crystal, case, functional, remark, result
otherwise hydrogen-covered silicon (001)-(2×1) surface with SB steps in the nonrebonded configuration, "reaction Si2H5* + H* → SiH2* + SiH4(g) (elimination from an adsorbed fragment; the group's SiH3 leaves with the other site's H) at two neighbouring atoms of a step's edge (Si-Si2H5 and Si-H), periodic surface cell, 4.73 nm²", transition-state theory on HSE06-D3(BJ)//r²SCAN+rVV10 with a CCSD(T) cluster correction, not checked against measurements, common logarithm of the reaction rate constant over the barrier (s⁻¹) at T = 400 °C -7.9; common logarithm of the reaction rate constant over the barrier (s⁻¹) at T = 600 °C -3.0; common logarithm of the reaction rate constant over the barrier (s⁻¹) at T = 800 °C 0.0; common logarithm of the reaction rate constant over the barrier (s⁻¹) at T = 1000 °C 2.1
"Si(001)-(2×1):H surface, apart from the reacting sites", "reaction SnH3* + H* → SnH2* + H2(g) (elimination from an adsorbed fragment; the group's H leaves with the other site's H) at neighbouring atoms of two dimers in one row (Ge-SnH3 and Ge-H), periodic surface cell, 2.36 nm²", transition-state theory on rev-vdW-DF2//r²SCAN+rVV10, not checked against measurements; a spin crossing wasn't calculated; its electronic state is in doubt, common logarithm of the reaction rate constant over the barrier (s⁻¹) at T = 400 °C 2.9; common logarithm of the reaction rate constant over the barrier (s⁻¹) at T = 600 °C 5.5; common logarithm of the reaction rate constant over the barrier (s⁻¹) at T = 800 °C 7.1; common logarithm of the reaction rate constant over the barrier (s⁻¹) at T = 1000 °C 8.2
"GaN(10-10), with one NH2 on each top Ga and one H on each top N", "reaction N-H* + GaMe3 → N-GaMe2* + CH4 (first ligand exchange), 0.99 nm² cell", transition-state theory on rev-vdW-DF2//r²SCAN+rVV10, r2SCAN+rVV10 missed its lab check on barriers; a higher saddle may lie on the way, "log k (base 10, s⁻¹) referenced to the adsorbed state, T = 100 °C -4.0; log k (base 10, s⁻¹) referenced to the adsorbed state, T = 200 °C -0.4; log k (base 10, s⁻¹) referenced to the adsorbed state, T = 300 °C 1.8; log k (base 10, s⁻¹) referenced to the adsorbed state, T = 400 °C 3.5"
otherwise H-covered GaN(0001), "reaction CH3* + H* → CH4(g) (recombinative desorption) at two neighbouring top atoms (In-CH3 and Ga-H), H on three top atoms in four, 1.05 nm² cell", transition-state theory on RPBE//r²SCAN+rVV10, r2SCAN+rVV10 missed its lab check on barriers, common logarithm of the reaction rate constant over the barrier (s⁻¹) at T = 700 °C 0.4; common logarithm of the reaction rate constant over the barrier (s⁻¹) at T = 900 °C 2.6; common logarithm of the reaction rate constant over the barrier (s⁻¹) at T = 1100 °C 4.1
clean Pd(111) surface, "etch step CCl4(g) → CCl3 (on 2 Pd) + Cl (on 3 Pd), where the CCl3 is held only through its Cl, with no bond from its C to the surface (CCl4 breaking its C-Cl bond), 1.05 nm^2 surface supercell", transition-state theory on r²SCAN+rVV10, not checked against measurements; a barrierless path may exist; r2SCAN+rVV10's magnetism here may be an artefact, "common logarithm of the elementary-step rate constant in s⁻¹ at 25 °C, referenced to the adsorbed state 10.6; common logarithm of the elementary-step rate constant in s⁻¹ at 250 °C, referenced to the adsorbed state 11.5; common logarithm of the elementary-step rate constant in s⁻¹ at 600 °C, referenced to the adsorbed state 11.9"
"a-SiO2 surface, OH coverage 4.1 nm⁻²", "reaction O-H* + Si(nPr)Cl3 → O-Si(nPr)Cl2* + HCl (first ligand exchange), periodic surface cell, 1.45 nm²", transition-state theory on ωB97M-V//r²SCAN+rVV10 with a CCSD(T) cluster correction, r2SCAN+rVV10 missed its lab check on barriers; a higher saddle may lie on the way; one patch of a glass that a learned potential made, "log k (base 10, s⁻¹) referenced to the adsorbed state, T = 300 °C -0.7; log k (base 10, s⁻¹) referenced to the adsorbed state, T = 400 °C 1.1"
β-Si3N4(0001) with 6.0 OH and 6.0 NH per nm², "etch step (*N)SiF3 + HF(g) + NH3(g) → *NH + NH3(g) + SiF4(g) (HF breaking the last Si-N back bond, with NH3 as the proton's relay; once the site has reacted with 2 HF), 1.50 nm² cell", transition-state theory on RPBE//r²SCAN+rVV10, "r2SCAN+rVV10 missed its lab check on barriers; a lower adsorbed state, with the proton already passed, may exist; a proton is already shared or passed in the adsorbed state; the surface is metastable, as it has a lower form", decadic logarithm of the barrier-crossing rate constant in s⁻¹ from the adsorbed state at 25 °C -13.2; decadic logarithm of the barrier-crossing rate constant in s⁻¹ from the adsorbed state at 250 °C -2.2; decadic logarithm of the barrier-crossing rate constant in s⁻¹ from the adsorbed state at 600 °C 3.7
"H-terminated Si0.75Ge0.25(001)-(2×1), pseudomorphically strained to Si (−1.0%)", "reaction H* + H* → H2(g) (recombinative desorption) at the two atoms of one dimer (Si-H and Si-H), periodic surface cell, 2.36 nm²", transition-state theory on RPBE//r²SCAN+rVV10, r2SCAN+rVV10 missed its lab check on barriers; one random arrangement of the alloy, common logarithm of the reaction rate constant over the barrier (s⁻¹) at T = 400 °C -4.9; common logarithm of the reaction rate constant over the barrier (s⁻¹) at T = 600 °C -0.7; common logarithm of the reaction rate constant over the barrier (s⁻¹) at T = 800 °C 1.9; common logarithm of the reaction rate constant over the barrier (s⁻¹) at T = 1000 °C 3.8